Calculated properties

ordered GeSe₀.₅S₀.₅ [Cm, no. 8] | ωB97X (remark: doubtful: it includes the strain energy of another functional's geometry) | energy of mixing from GeSe and GeS in the R-3m structure 1.599 meV/atom